Computed values

Formula & Theory & Mg-N distance (new bond, first product) [angstrom] & Mg–N Mayer bond order in the first product (new bond) & q_Hirshfeld(Mg) in product 1 [e] & new H–C bond length in the second product [angstrom] & Mayer bond order of the second product's new hydrogen–carbon bond \\
\hline
gas-phase protolysis MgCp2 + N2H4 → Mg(NH2NH)Cp + CpH & ωB97X-D3(BJ) & 1.89 & 1.02 & 0.53 & 1.11 & 0.92 \\